Simulation summary

* tetragonal Mo4NbN4 (space group No. 87): DFT-PBEsol atomic volume 10.6 Å3/atom
* TaMo2 (space group Fd-3m): PET-OMat-S (machine-learned potential) speed of sound (longitudinal, polycrystalline) 4.853 km/s, S-wave velocity of the polycrystalline material 1.988 km/s, θD from the mean sound velocity 259.6 K
* tetragonal FePt3 (space group No. 123): DFT-r2SCAN total magnetic moment per atom 0.00 μB per atom [measured: FePt3 (disordered fcc, Fm-3m): saturation moment per atom 1 μB (disordered by cold working, low temperature)]
* Pb2OSe (space group P4/nmm): SevenNet-0 (machine-learned potential) (remark: without LO-TO splitting) highest optical phonon frequency at Γ 357 cm^-1